{"formula": "α-alumina", "case": "C_O-Y_Al associate, charge -1, spin 1/2, about C1 symmetry, nucleus: O with 4 Al at 1.85 to 2.04 Å, 2.66 Å from the atom with the most spin", "xc": "HSE06", "l = 1 component of the spin population in the atom's PAW sphere [electrons]": 0.026}
{"formula": "fluorinated bixbyite In2O3(111), with 3.4 F per nm²", "case": "reaction In* + 3 F* + 2 Hdmae(g) → In vacancy + InF(dmae)2(g) + 2 HF(g) (dmae = 2-dimethylaminoethoxide) at a top In atom (originally bonded to 3 O and 3 F), 1.78 nm² cell", "xc": "HSE06-D3(BJ)//r2SCAN+rVV10", "remark": "r2SCAN+rVV10 missed its lab check on which materials etch", "overall energy of reaction per atom etched [eV]": 4.91}
{"formula": "decomposition of surface-bound CH3CH2OH to surface-bound CH2CH2OH and H on Ru(0001) with 2.0 coadsorbed CH2CHCHCH2 per nm²", "case": "supercell area of 1.02 nm²", "xc": "harmonic transition-state theory on optB88-vdW//rev-vdW-DF2", "remark": "the same calculation in rev-vdW-DF2 missed its lab check on clean surfaces' barriers; any barrier to entering the layer is left out", "log10 of the probability of reaction per impinging gas molecule at 300 °C, provided the layer does not block it": -4.9}
{"formula": "reaction ZrCpCl3* + H* → ZrCpCl2* + HCl* on Al-terminated D023-ZrAl3(110)", "xc": "r2SCAN+rVV10//rev-vdW-DF2", "remark": "this method puts whole depositions too far uphill", "ΔrE for separately adsorbed species [eV]": 1.46}
{"formula": "[Ge(H3SiO4)(H2O)3]⁺(aq)", "case": "seesaw, singlet, ligand bound by 1 O, protonated at O ×3; ligand, in any protonation state: silicate", "xc": "B3LYP-D4/C-PCM with no outer waters", "Ge–O(ligand) distance [angstrom]": 1.841, "shortest Ge–OH2 bond length [angstrom]": 2.116, "longest Ge–OH2 bond length [angstrom]": 2.649}
{"formula": "single Sn adatom on bare W-terminated WC(0001)", "xc": "r2SCAN+rVV10", "remark": "this method missed its lab check on metal adatoms", "adsorption energy relative to the free atom (negative = bound) [eV]": -4.196}
{"formula": "amorphous GeS2", "case": "reaction Ge-S + H2S → Ge-SH + H-S of one molecule with one Ge-S bond, at the bond with the lowest transition state found", "xc": "r2SCAN+rVV10", "remark": "barely checked against measurements; a learned potential made the glass; probably about 0.2 eV too low, to judge by coupled cluster on molecules; the attacked bond doesn't fully break", "ΔE‡ relative to the molecule's lowest minimum beside the bond [eV]": 0.82}
{"formula": "diamond cubic silicon", "sg": "Fd-3m", "case": "Br_Si defect, net charge: +2, unpaired electrons: 1", "xc": "PBEsol", "remark": "from a small supercell, whose images affect the defect strongly", "on-site IFC of Br (softest axis) [eV/Å²]": 1.9, "on-site force constant of Br along the intermediate principal axis [eV/Å²]": 1.9, "on-site IFC of Br (stiffest axis) [eV/Å²]": 2.5}
{"formula": "Li on free-standing pristine 1L 1H-MoS2 under +6% biaxial strain (tensile)", "case": "at its adsorption site", "xc": "r2SCAN+rVV10", "remark": "this method missed its lab check", "vertical distance from the sheet midplane [angstrom]": 2.94}
{"formula": "amorphous mixed oxide of indium, gallium and zinc in the atomic proportions 2:1:2", "case": "Ga atom (bonded to 4 O at 1.83 to 1.91 Å), quenched sample no. 6, free of defects", "xc": "r2SCAN with semicore states", "remark": "such values missed their lab check; a learned potential made the glass", "C_Q (e²qQ/h) of ⁷¹Ga [MHz]": -15.8}
{"formula": "amorphous mixed oxide of indium, gallium and zinc in the atomic proportions 1:4:1", "case": "Zn atom (bonded to 4 O; 3.65 Å from the defect) at an O vacancy (charge 0; the missing O was bonded to 3 Ga; nearest metals Ga at 2.2 Å, Ga at 2.3 Å, Ga at 2.3 Å, Zn at 2.8 Å and Ga at 3.1 Å)", "xc": "r²SCAN", "remark": "not checked against measurements; a learned potential made the glass; includes a lasting rearrangement of the glass; with the core hole its sign may differ", "Zn 1s XPS binding energy shift (initial-state approximation) referenced to the mean of all Zn sites in the defect-free film [eV]": -0.03, "initial-state contribution to the Zn 1s binding energy shift, referenced to the same atom with no defect present [eV]": 0.07}
{"formula": "amorphous Ga-Zn mixed oxide with a molar Ga-to-Zn ratio of 5:1", "case": "O atom (bonded to 3 Ga at 1.83 to 2.02 Å), quenched sample no. 5, free of defects", "xc": "LAK on r2SCAN geometries", "remark": "such values missed their lab check; a learned potential made the glass", "oxygen-17 quadrupolar coupling C_Q [MHz]": 5.38}
{"formula": "interstitial Re in amorphous Ni50Ta50", "case": "largest-void insertion with ionic relaxation, mean of the per-site values", "xc": "r²SCAN", "remark": "not checked against measurements; a learned potential made the glass", "solution energy relative to bulk Re [eV]": 0.50, "E_sol at the TS of the minimum-barrier hop (vs. bulk Re) [eV]": 1.95}
{"formula": "ordered Hf0.5Zr0.5O2", "sg": "Pc", "case": "Ga_Hf-N_O associate, polar orthorhombic phase, Hf and Zr in alternate (001) planes, charge +3, spin 1/2, on the O site with 1 Hf and 2 Zr at a mean 2.11 Å, about C1 symmetry, nucleus: Zr with 7 O at 2.03 to 2.36 Å, 3.31 Å from the atom with the most spin", "xc": "PBEsol on HSE06 geometries", "remark": "the isotropic part lacks core polarization", "⁹¹Zr anisotropic hyperfine coupling constant b (A∥ = a + 2b) [MHz]": -2.22}
{"formula": "polar o-HfO2 (100) (bulk Pmn2_1, free-standing slab, 8 cation layers)", "case": "2 adsorbed H2O per face per 39 Å² surface unit cell, indices based on a 3.4 × 5.1 × 3.8 Å unit cell", "xc": "LDA on r2SCAN+rVV10 geometries", "remark": "not checked against measurements", "formation energy relative to monoclinic P21/c bulk and gas-phase H2O at 0 K [meV per cation]": 173.4, "parent-crystal ΔE vs. bulk monoclinic (P21/c) [meV per cation]": 101.0}
{"formula": "perovskite cell of 8 CaTiO3 units with co-substitution of 1 Ca by Sr and 1 Ti by Zr", "case": "single stress-free SQS cell, P1", "xc": "HSE06 on r2SCAN+rVV10 geometries", "remark": "not checked against measurements", "theoretical bandgap [eV]": 4.02}